DFT results

tetragonal Cl2 F1 In1 V1 (space group P4/mmm) / r2SCAN+U / conduction-band effective mass: 0.29 m_0